Calculated properties

[r2SCAN+rVV10] MnPtTe2S in P-3m1: formation enthalpy = -0.66 eV/atom
[DFT (PBE)] orthorhombic hafnium cobalt germanide HfCoGe in Pnma: total magnetic moment per atom = 0.00 μB per atom